Computed values

According to r2SCAN+U, Na2FeAlSi4O12 [#5] has a net magnetization of 0.0 μB/atom.

At the r2SCAN level, Fe2Zn [#63] shows a calculated bandgap of 0.0 eV.

According to r2SCAN+rVV10, Sr4Ca2Bi5 [#72] has a mean Bader basin volume V_Bader of Sr of 21.9 Å^3, a mean Bader basin volume V_Bader of Ca of 15.9 Å^3 and a mean Bader basin volume V_Bader of Bi of 52.3 Å^3.

According to r2SCAN, LaYAgAl [#216] has a plasma frequency of 2.12 eV, a r.m.s. Fermi speed of 2.20 ×10⁵ m/s and a ρ·λ of 27.8 ×10⁻¹⁶ Ω m².

At the r2SCAN+rVV10 level, P4N4F8 [#14] shows a 3p orbital population per P atom (occupied states) of 1.2, a phosphorus 3p band centre (filled states only, valence band top at zero) of -6.89 eV, a 2p orbital population per N atom (occupied states) of 4.4, a nitrogen 2p band centre (filled states only, valence band top at zero) of -2.87 eV, a 2p orbital population per F atom (occupied states) of 5.4 and a fluorine 2p band centre (filled states only, valence band top at zero) of -5.67 eV.

According to r2SCAN, Zr2V4Sn3C3 [#15] has a mean Bader basin volume V_Bader of Zr of 13.3 Å^3, a mean Bader basin volume V_Bader of V of 10.3 Å^3, a mean Bader basin volume V_Bader of Sn of 24.9 Å^3 and a mean Bader basin volume V_Bader of C of 12.8 Å^3.

According to r2SCAN, RbSrZnF6 [#74] has a shortest Zn–F bond length of 1.87 angstrom, a shortest Sr–F bond length of 2.35 angstrom and a shortest Rb–F bond length of 2.71 angstrom.

According to HSE06, Ba2(C2O4)2·7H2O [C2/c] has a calculated direct band gap of 5.44 eV and a calculated band gap with SOC of 5.44 eV.